## C₅Ti₅V in C2/m
anisotropic Eliashberg theory in r²SCAN results
anisotropic Eliashberg T_c (r2SCAN): 0.6 K

## Co₉ThZr₂ in R3̄m
r2SCAN results
cell volume per atom: 14.0 Å³/atom

## Ba₂Cr₂CuF₁₄ in C2/c
r²SCAN+U results
remark: the magnetic order is undecided
maximum on-site magnetic moment: 1.69 Bohr magnetons
μ_0M: 0.13 T
energetic preference for ferromagnetism over the lowest-lying alternative ordering: -28 meV per magnetic atom

## CSeY₂ in P6₃/mmc
r2SCAN results
cell volume per atom: 20.3 Å³/atom

## MnZr2Se4 in C2/m
time-dependent r²SCAN results
energy of the dominant peak in the electron energy-loss spectrum from time-dependent DFT: 19.4 eV

## Sb₄Se₃ in Pnma
HSE06+D3 results
calculated band gap E_g: 1.24 eV

## CuAuS in Cmcm
r2SCAN results
shear modulus: 11 GPa
modulus of elasticity in tension: 32 GPa

## ordered CdSe₀.₂₅S₀.₇₅ in R3m
r2SCAN results
magnetic moment per atom: 0.00 μB per atom

## ordered Ga₀.₅Al₀.₅N in P3m1, (112̄0) surface plane
r2SCAN results
surface formation energy: 2.21 J m-2

## AgIn₂PS₂ in I4̄m2
r²SCAN+rVV10 results
magnetic moment per atom: 0.00 μB per atom

## ordered Ga₀.₅Al₀.₅Sb in I4̄2d
strained cells' levels (r²SCAN, without spin-orbit coupling) results
electron deformation potential: 3.1 eV

## Pr6MoO12 in R-3
r²SCAN+rVV10 results
crystal density: 6.42 g/cc
decomposition energy (negative if stable): 13 meV atom⁻¹

## AlCo₆Sc₁₂ in Im3̄, (111) surface plane
r2SCAN results
electron work function: 3.79 eV

## PtAl5 in I4/mcm
Eliashberg theory (on r²SCAN's linear response, with PBEsol's spin-orbit correction) results
r2SCAN electronic specific heat coefficient γ, including any spin-orbit correction: 3.17 mJ/(mol K²)
anisotropic Eliashberg Tc with the r2SCAN functional (incl. SOC correction, if any): 0.0 K
electron-phonon mass enhancement parameter λ: 0.28
superconducting transition temperature from isotropic Eliashberg theory: 0.0 K
electron–phonon coupling constant times mean square phonon energy (r2SCAN, including any spin–orbit correction): 209 meV²
α²F-weighted log-average phonon energy from r2SCAN, including any correction for SOC: 21.8 meV

## Cu₂MnS₃ in Fdd2
r2SCAN results
smallest principal plasma frequency ħω_p: 3.75 eV
ratio of the second-largest to the largest principal plasma energy: 1
flat-surface absorptance averaged over the solar spectrum: 52 %
visible light transmission (VLT) at 10 nm film thickness: 74 %
−ε_1/ε_2 at 633 nm: 0.00
R at 633 nm: 7 %

## ordered Mg₀.₇₅Cd₀.₂₅Te in P4̄3m
a photodiode's simulation (drift-diffusion, with HSE06's gap and AMSET on r²SCAN's bands) results
quantum efficiency at a wavelength of 355 nm: 100 %

## BaO₃Sr₂ in Immm
HSE06 results
calculated minimum direct band gap: 3.94 eV
crystal density: 5.40 g/cc
decomposition energy (negative if stable): 23 meV atom⁻¹

## Hf3SnC in Cmcm, (011) surface
PBEsol results
surface formation energy: 1.92 J m-2

## Co₃Pd₈ in C2/m
phonons alone in PBEsol, with the spins held in order, at 300 K results
electronic mean free path ℓ (300 K, phonon scattering only): 42.6 nm
ρ_ph(300 K): 5.23 μΩ·cm

## OY in Fm3̄m
r2SCAN results
crystal density: 6.32 g/cc
cohesive energy (E_coh): 6.47 eV atom⁻¹
DOS at E_F: 0.391 per eV per atom

## InS₃Y in Pnma
r2SCAN results
E_form: -1.50 eV atom⁻¹

## ordered ScSe₀.₈S₀.₂ in I4/m, (310) surface plane
PBEsol results
surface formation energy: 0.53 J m-2

## B3 OZn
r²SCAN+rVV10 results
bulk elastic modulus: 154 GPa
measured: OZn (zincite, P63mc): bulk modulus 138.9 GPa (polycrystal, 298 K, isothermal, 99% dense, ultrasonic interferometry)

## CaSn2O5 in Cmcm
r2SCAN results
E_form: -2.17 eV atom⁻¹